DFT results

1. Cu1 F6 Ga1 Ni1 (No. 163): r²SCAN+U (remark: may be too low, without LO-TO splitting) highest phonon frequency 514 cm-1
2. P3 Ru1 (No. 2): r²SCAN highest phonon frequency 537 cm-1, mean phonon frequency 325 cm-1, Debye temperature of the mean phonon frequency 623 K, widest phonon gap 0 cm-1, zero point energy 60.4 meV/atom, isochoric specific heat at 298 K 0.415 J/(g K)
3. K2ZnBr4 (P21): r²SCAN+rVV10 highest phonon frequency 240 cm-1, highest longitudinal phonon frequency at gamma 240 cm-1, mean phonon frequency 103 cm-1, Debye temperature of the mean phonon frequency 198 K, widest phonon gap 28 cm-1, zero point energy 19.2 meV/atom
4. C₈H₁₂Br₄ (No. 14): r²SCAN+rVV10 highest phonon frequency 3154 cm-1, mean phonon frequency 1133 cm-1, Debye temperature of the mean phonon frequency 2173 K, widest phonon gap 1579 cm-1, zero point energy 210.6 meV/atom, isochoric specific heat at 298 K 0.540 J/(g K)
5. Mg1 Nb3 O8 (No. 8): r²SCAN (remark: has imaginary modes; may be too low, without LO-TO splitting) highest phonon frequency 943 cm-1
6. B3 Be3 F4 Li1 O9 Sr3 (No. 160): r²SCAN highest phonon frequency 1386 cm-1, highest longitudinal phonon frequency at gamma 1386 cm-1, mean phonon frequency 499 cm-1, Debye temperature of the mean phonon frequency 958 K, widest phonon gap 217 cm-1, zero point energy 92.9 meV/atom
7. 1T-PtS₂: r²SCAN+rVV10 highest phonon frequency 371 cm-1, mean phonon frequency 253 cm-1, Debye temperature of the mean phonon frequency 486 K, widest phonon gap 78 cm-1, zero point energy 47.1 meV/atom, isochoric specific heat at 298 K 0.251 J/(g K)
8. As1 Ga1 O4 (No. 109): r²SCAN highest phonon frequency 853 cm-1, mean phonon frequency 433 cm-1, Debye temperature of the mean phonon frequency 830 K, widest phonon gap 20 cm-1, zero point energy 80.4 meV/atom, isochoric specific heat at 298 K 0.498 J/(g K)
9. F6 Mg1 Sr1 V1 (No. 163): r²SCAN+U highest phonon frequency 534 cm-1, highest longitudinal phonon frequency at gamma 534 cm-1, mean phonon frequency 272 cm-1, Debye temperature of the mean phonon frequency 522 K, widest phonon gap 28 cm-1, zero point energy 50.6 meV/atom
10. Bi1 Ga1 Pd2 Ti2 (No. 122): r²SCAN highest phonon frequency 268 cm-1, highest longitudinal phonon frequency at gamma 268 cm-1, mean phonon frequency 164 cm-1, Debye temperature of the mean phonon frequency 315 K, widest phonon gap 13 cm-1, zero point energy 30.6 meV/atom
11. Sb4 Si1 Te7 (No. 164): r²SCAN+rVV10 (remark: has imaginary modes; may be too low, without LO-TO splitting) highest phonon frequency 234 cm-1
12. CoCN2 (P63/mmc): r²SCAN highest phonon frequency 2180 cm-1, mean phonon frequency 552 cm-1, Debye temperature of the mean phonon frequency 1059 K, widest phonon gap 686 cm-1, zero point energy 102.6 meV/atom, isochoric specific heat at 298 K 0.676 J/(g K)
13. Bi2 Mg1 Mn1 O6 (No. 146): r²SCAN+U highest phonon frequency 684 cm-1, highest longitudinal phonon frequency at gamma 683 cm-1, mean phonon frequency 328 cm-1, Debye temperature of the mean phonon frequency 630 K, widest phonon gap 29 cm-1, zero point energy 61.0 meV/atom
14. Ba2Ge2Se5 (Pnma): r²SCAN+rVV10 highest phonon frequency 308 cm-1, highest longitudinal phonon frequency at gamma 308 cm-1, mean phonon frequency 126 cm-1, Debye temperature of the mean phonon frequency 241 K, widest phonon gap 35 cm-1, zero point energy 23.4 meV/atom
15. Ag1 As2 O8 Sr2 (No. 12): r²SCAN highest phonon frequency 911 cm-1, highest longitudinal phonon frequency at gamma 895 cm-1
16. O2 V1 (No. 2): r²SCAN+U highest phonon frequency 872 cm-1, mean phonon frequency 401 cm-1, Debye temperature of the mean phonon frequency 770 K, widest phonon gap 0 cm-1, zero point energy 74.6 meV/atom, isochoric specific heat at 298 K 0.654 J/(g K); vs observed: O2 V1 (phase not stated): Debye temperature = 700 K (powder, calorimetric, insulating phase, evaluated at 150 K)
17. Ag1 Al1 Ge1 Te4 (No. 82): r²SCAN+rVV10 highest phonon frequency 327 cm-1, highest longitudinal phonon frequency at gamma 324 cm-1, mean phonon frequency 136 cm-1, Debye temperature of the mean phonon frequency 260 K, widest phonon gap 71 cm-1, zero point energy 25.2 meV/atom
18. Gd1 Li1 O2 (No. 62): r²SCAN highest phonon frequency 684 cm-1, highest longitudinal phonon frequency at gamma 683 cm-1, mean phonon frequency 324 cm-1, Debye temperature of the mean phonon frequency 622 K, widest phonon gap 0 cm-1, zero point energy 60.3 meV/atom
19. Ca1 F2 (No. 225): r²SCAN highest phonon frequency 476 cm-1, highest longitudinal phonon frequency at gamma 476 cm-1, mean phonon frequency 259 cm-1, Debye temperature of the mean phonon frequency 497 K, widest phonon gap 0 cm-1, zero point energy 48.2 meV/atom; vs observed: zone-centre LO phonon = 473 cm⁻¹ (fluorite), Debye temperature = 474 K (representative value)
20. Ca1 H2 O7 P2 (No. 15): r²SCAN highest phonon frequency 2923 cm-1, highest longitudinal phonon frequency at gamma 2923 cm-1, mean phonon frequency 688 cm-1, Debye temperature of the mean phonon frequency 1321 K, widest phonon gap 1413 cm-1, zero point energy 128.0 meV/atom
21. In1 Se1 (No. 59): r²SCAN+rVV10 highest phonon frequency 240 cm-1, mean phonon frequency 114 cm-1, Debye temperature of the mean phonon frequency 220 K, widest phonon gap 22 cm-1, zero point energy 21.3 meV/atom, isochoric specific heat at 298 K 0.249 J/(g K); vs observed: In1 Se1 (hexagonal): Debye temperature = 190 K
22. Cu3Au-type ZrIr₃: r²SCAN highest phonon frequency 225 cm-1, mean phonon frequency 150 cm-1, Debye temperature of the mean phonon frequency 289 K, widest phonon gap 7 cm-1, zero point energy 28.0 meV/atom, isochoric specific heat at 298 K 0.143 J/(g K)
23. N8 Ta1 Ti7 (No. 225): r²SCAN highest phonon frequency 628 cm-1, mean phonon frequency 378 cm-1, Debye temperature of the mean phonon frequency 726 K, widest phonon gap 215 cm-1, zero point energy 70.4 meV/atom, isochoric specific heat at 298 K 0.474 J/(g K)
24. Mg1 O4 Sb2 (No. 135): r²SCAN highest phonon frequency 751 cm-1, mean phonon frequency 339 cm-1, Debye temperature of the mean phonon frequency 651 K, widest phonon gap 25 cm-1, zero point energy 63.1 meV/atom, isochoric specific heat at 298 K 0.409 J/(g K)
25. KInF4 (Pnma): r²SCAN highest phonon frequency 560 cm-1, mean phonon frequency 228 cm-1, Debye temperature of the mean phonon frequency 437 K, widest phonon gap 62 cm-1, zero point energy 42.3 meV/atom, isochoric specific heat at 298 K 0.573 J/(g K)
26. Ba2Ce(CO3)3F (P21/m): r²SCAN+U highest phonon frequency 1553 cm-1, highest longitudinal phonon frequency at gamma 1548 cm-1, mean phonon frequency 499 cm-1, Debye temperature of the mean phonon frequency 957 K, widest phonon gap 345 cm-1, zero point energy 92.7 meV/atom
27. ThFe4P12 (Im-3): r²SCAN highest phonon frequency 454 cm-1, highest longitudinal phonon frequency at gamma 446 cm-1, mean phonon frequency 315 cm-1, Debye temperature of the mean phonon frequency 604 K, widest phonon gap 0 cm-1, zero point energy 58.5 meV/atom
28. N2 Sr1 Ti1 (No. 129): r²SCAN highest phonon frequency 848 cm-1, highest longitudinal phonon frequency at gamma 848 cm-1, mean phonon frequency 349 cm-1, Debye temperature of the mean phonon frequency 670 K, widest phonon gap 0 cm-1, zero point energy 65.0 meV/atom
29. Be1 Cu2 S4 Si1 (No. 121): r²SCAN highest phonon frequency 607 cm-1, highest longitudinal phonon frequency at gamma 605 cm-1, mean phonon frequency 280 cm-1, Debye temperature of the mean phonon frequency 537 K, widest phonon gap 59 cm-1, zero point energy 52.1 meV/atom
30. 2H-AgInO2 (P63/mmc): r²SCAN highest phonon frequency 648 cm-1, mean phonon frequency 288 cm-1, Debye temperature of the mean phonon frequency 552 K, widest phonon gap 49 cm-1, zero point energy 53.5 meV/atom, isochoric specific heat at 298 K 0.322 J/(g K)
31. Nb1 O1 (No. 221): r²SCAN (remark: may be too low, without LO-TO splitting) highest phonon frequency 624 cm-1
32. Cs1 F6 Nb1 (No. 148): r²SCAN highest phonon frequency 681 cm-1, highest longitudinal phonon frequency at gamma 681 cm-1, mean phonon frequency 252 cm-1, Debye temperature of the mean phonon frequency 484 K, widest phonon gap 279 cm-1, zero point energy 46.9 meV/atom